DFT results

Crystal; Symmetry; System; Functional; Remark; Highest long-lived on-site d-electron moment in the paramagnetic (PM) phase [μB]; Maximum equal-time d-shell moment [μB]
Mn5Ga6; Immm; -; PBEsol+DMFT; -; 2.994; 3.276
Cr5Pt3; Cmmm, no. 65; Al_Pt center (next to 8 Cr and 4 Pt), 1 in 12; PBEsol+DMFT; doubtful: the result may owe much to the strain of another method's geometry; 1.858; 2.743
MAX-phase V2GaC; -; Fe_V center, 6.25% Fe; PBEsol+DMFT; -; 0.749; 1.932
PtPdNi6; P4/mmm, no. 123; -; PBEsol+DMFT; -; 0.457; 1.056